Compound	Space group	Method	CIE L*	a*	CIE b*	CIELAB chroma C*
intermetallic HfZrMoRh	No. 99	r2SCAN	78	4	3	5
CaNiCuSi2 (calcium nickel copper silicide)	No. 119	r2SCAN	68	8	1	8